Calculated properties

According to HLE16, a scheelite-type TcCsO4(001) slab (I41/a) (10.4 Å film) has a theoretical Eg of 3.50 eV.
According to r2SCAN, an orthorhombic Ag2TeS(100) slab (Cmc21) (6.7 Å film) has a surface formation energy of 0.20 J/m².
According to PBEsol, the (100) surface of NaAuO2 (Cmcm) (7.2 Å film) has a theoretical Eg of 0.83 eV.
At the HISS level, a monoclinic TiBaO3(001) slab (C2/m) (12.1 Å film) (remark: doubtful: it includes the strain energy of another functional's geometry) shows a surface formation energy of 0.72 J/m².
According to HISS, the (110) surface of InGaAsSb (P4mm) (16.1 Å film) (remark: doubtful: it includes the strain energy of another functional's geometry) has a surface formation energy of 0.17 J/m².
At the optB88-vdW level, neutral antisite Sb on the Rh sublattice in tetragonal RhIrLaSb2 (P4/nmm) (30-atom cell) shows a density of states within about 0.4 eV of the Fermi energy of 0.492 states/eV per atom.
At the HSE06 level, a neutral O vacancy in monoclinic CrK2OF5 (C2/c) (36-atom cell, from the pure elements) (remark: doubtful: it includes the strain energy of another functional's geometry) shows an energy of formation of -0.07 eV.
At the PBEsol level, a substitutional Ir impurity at the In site in rock-salt InP (Fm-3m) (6.25% Ir) shows a density of states within about 0.4 eV of the Fermi energy of 0.450 states/eV per atom.
According to optB88-vdW, a neutral Sn-on-Au antisite (4-fold site) in BaAu2AlSn (P4/nmm) (30-atom cell) has a density of states within about 0.4 eV of the Fermi energy of 0.446 states/eV per atom.
According to PBEsol, Ta3GaN (Cmcm) has a bulk modulus B0 of 245 GPa.
At the r²SCAN+D3(BJ)-ATM level, a substitutional Sc impurity at the Ti site in cubic Ir7Ti4Si6 (Im-3m) (1 in 8) shows a density of states within about 0.4 eV of the Fermi energy of 0.420 states/eV per atom.
According to r²SCAN+rVV10, a monoclinic MoYN3(110) slab (P21/m) (6.0 Å film) has an ionisation energy of 5.68 eV.
At the r2SCAN level, monoclinic Ag2P2O7 (C2/m) shows a unit cell dimension a of 7.212 Å, a b-axis lattice constant of 8.965 Å and a c of 4.546 Å.
At the r²SCAN+SOC level, a substitutional Bi impurity at the Ge site in tetragonal Ni9Ge2As (P4/mmm) (1 in 8) shows an energy of substitution of 2.51 eV.
According to PBEsol, a substitutional Ag impurity at the Au site (site 2 of 2) in monoclinic Au4Ta (C2/m) (1 in 24) has a density of states within about 0.4 eV of the Fermi energy of 0.654 states/eV per atom.
At the r2SCAN level, a substitutional La impurity at the Mg site (site 1 of 2) in monoclinic ZnCd2MgO4 (Cm) (1 in 4) shows a unit cell dimension a of 12.40 Å, a b-axis lattice constant of 3.480 Å, a c of 12.19 Å, a ⟨d⟩ from the doped site to its 4 NNs of 2.307 Å and a per-atom volume change ΔV/V0 of 3.590 %.
At the HSE06 level, neutral antisite Ta on the Ir sublattice in tetragonal IrNbTa2 (P42/mmc) (32-atom cell) shows a density of states within about 0.4 eV of the Fermi energy of 0.443 states/eV per atom.
At the vdW-DF3-opt2 level, a trigonal Hg2K2AsSb(11-20) slab (P3m1) (9.3 Å film) shows an ionisation energy of 4.08 eV.
At the PBEsol+D3 level, Mg3HgTe3Se (R3m) shows a theoretical Eg of 1.29 eV.
According to PBEsol, the (0001) surface of Mg2Sc2Ag3 (R-3m) (7.1 Å film) has a surface formation energy of 0.78 J/m².
At the HSE06 level, a trigonal BiZrHfSb(11-20) slab (P-3m1) (6.2 Å film) shows a theoretical Eg of 0.00 eV.
At the MACE-MPA-0 (machine-learned potential) level, tetragonal MgSrBaS2I2 (I4mm) shows a heat of formation of -1.80 eV atom⁻¹.
According to HSE06, a monoclinic Sn3Ni3Au(010) slab (Cm) (8.0 Å film) has a work function Φ of 4.48 eV.
At the N12 level, a monoclinic Ni2PtCo3(100) slab (C2/m) (11.4 Å film) shows a net magnetization of 1.11 μB per atom.